{"formula": "WCu2S2Se2", "case": "nanosheet, biaxial strain ε∥ = -0.8%", "xc": "LDA", "average electron effective mass [mₑ]": 1.10}